Calculated properties

thermal ALD of TiSi2 on Si-terminated C49-TiSi2(021) (axes a < c < b) from TiCpCl3, then SiH2Cl2, doses: 10 Pa for 2 s then 100 Pa for 10 s, with 5 s purges
functional: a mean-field microkinetic model on RPBE//rev-vdW-DF2 (worse than guessing on published processes)
remark: this model missed its lab check; the model has no sink for the precursor's carbon, so any that stays limits growth; some by-products' volatility is assumed; saturation is unsure, as dense layers rebuild the surface; no growth of TiSi2; that may be false, as this functional puts deposition too far uphill
net Si growth per cycle (400 °C): 0.00 atoms/nm²
net Ti growth per cycle (400 °C): 0.00 atoms/nm²

thermal ALD of Ti5Si3 on Si/Ti-terminated Ti5Si3(0001) from TiI4, then Si3H8, doses: 10 Pa for 2 s then 100 Pa for 10 s, with 5 s purges
functional: a mean-field microkinetic model on r²SCAN+rVV10//rev-vdW-DF2 (worse than guessing on published processes)
remark: this model missed its lab check; some by-products' volatility is assumed; self-limited growth, off the film's composition
net Si growth per cycle (400 °C): 2.1 atoms/nm²
net Ti growth per cycle (400 °C): 1.1 atoms/nm²